Calculated properties

With DLPNO-CCSD(T)/CBS//B3LYP-D4 plus ωB97M-V/SMD solvation, we obtain for the aqueous cleavage of the Si-Si bond of Si(OH)3-SiH2CH3 (a cluster model of carbon-doped silicon) by F⁻ (3 additional explicit water molecules, 1 M etchant, associative mechanism) (remark: this method missed its lab check) a Gibbs energy barrier at 25 °C (largest rise from the reactants or any minimum reached first) of 80.1 kJ/mol and a log10 of the Eyring rate per bond in s⁻¹ (25 °C, 1 mol/L of etchant) of -1.2.